compound & space group & case & theory & remark & result \\
\hline
HF adsorbed on bare amorphous InGaZnO4 & - & coverage 0.86 per nm², reacted: split into F (on In and Zn) and H (on O), 1 F-H bond opened & HSE06-D3//r2SCAN+rVV10 & not checked against measurements; one small patch, and a learned potential made the glass; other products may be lower & reactive adsorption energy from the gas (negative if exothermic) -1.66 eV \\
product complex of the gas-phase reaction Si(CH3)3(OCH3) + Si(OH)3(Si(OH)3) → Si(CH3)3(Si(OH)3) + Si(OH)3(OCH3) & - & singlet; second reactant: a molecular model of an oxygen vacancy, which is an Si-Si bond; surface modeled: silica & PW6B95-D3(BJ)//ωB97X-D3(BJ) & not checked against measurements & enthalpy at 298 K relative to the separated reactants -63.6 kJ/mol \\
amorphous TiO$_{2}$ with 4.1×10¹⁴ OH/cm² & - & MoCl5 adsorbed on a full inhibitor layer of butylphosphonic acid (bound by BuPO3H2 + OH* → PC4H10O3* + H2O; 3.4 per nm²), less one molecule per cell,, supercell area of 1.46 nm² & transition-state theory on r2SCAN+rVV10 & not checked against measurements; one patch of a glass that a learned potential made; the reference layer relaxed to a lower form; with estimated vibrations & Arrhenius activation energy of molecular desorption (400 °C) 1.13 eV; log10 of the prefactor of molecular desorption in s⁻¹ (400 °C) 18.6; log10 of the rate constant of molecular desorption in s⁻¹ (250 °C) 7.7; log10 of the rate constant of molecular desorption in s⁻¹ (400 °C) 10.1; log10 of the rate constant of molecular desorption in s⁻¹ (550 °C) 11.6 \\
H-terminated Si(100)-(2×1), one H per surface dimer atom & - & bis(2,4-dimethylpentadienyl)ruthenium adsorbed, supercell area of 1.18 nm² & transition-state theory on ωB97M-V//r2SCAN+rVV10 & not checked against measurements; crowded by its periodic images & Arrhenius activation energy of molecular desorption (250 °C) 0.62 eV; log10 of the rate constant of molecular desorption in s⁻¹ (150 °C) 10.0; log10 of the rate constant of molecular desorption in s⁻¹ (250 °C) 11.4; log10 of the rate constant of molecular desorption in s⁻¹ (350 °C) 12.4; log10 of the rate constant of molecular desorption in s⁻¹ (450 °C) 13.0 \\
elementary step C$_{2}$H$_{6}$* + * → C$_{2}$H$_{5}$* + H* on Ni(111) & - & - & optB88-vdW//rev-vdW-DF2 & the same calculation in rev-vdW-DF2 missed its lab check & activation barrier from the adsorbed reactant 0.81 eV; energy of the transition state relative to the gas-phase reactant 0.51 eV \\
amorphous Al2O3 with 7.2 OH per nm² & - & reaction O-H* + Ru(cymene)(chd) → O-Ru(cymene)(chd·H)* (Ru(cymene)(chd) = (1,3-cyclohexadiene)(p-cymene)ruthenium), 1.11 nm² cell & ωB97M-V//r2SCAN+rVV10 & r2SCAN+rVV10 missed its lab check on barriers; a lower path may exist; crowded by its periodic images; one patch of a glass that a learned potential made; the saddle may be that of another motion; the slab has a lower form & transition-state energy (relative to the separated reactants) -0.43 eV \\
Li$_{2}$CdPb & F$\bar{4}$3m, cubic & crystal structure from r2SCAN & HSE06 + Boltzmann transport with a constant relaxation time & the same calculation in r2SCAN missed its lab check on Hall coefficients for a constant mean free path; the lattice has imaginary phonons at 295 K in one or more functionals & ordinary weak-field Hall coefficient at 295 K (negative if electron-like) -0.220 ×10⁻¹⁰ m³/C \\
Sr-site-substituted SrTiO$_{3}$ in the perovskite structure (4 Ca per 8 f.u.) & - & one quasi-random cell, (001) film at -1% biaxial strain, space group Pm & r2SCAN+rVV10 & not checked against measurements; for one orientation of the dopants & share of O in the valence band edge 0.97; share of Ti in the conduction band edge 0.94 \\